Hg2Pb3S4Se (#119) (on the lattice of Cd3Hg2S4Se) was studied in revTPSS, where its hole mass (harmonic mean over directions) equals 0.688 m_e. Within LDA, C5H8S3 (#15) is found to have a mean electron mass of 2.28 electron masses.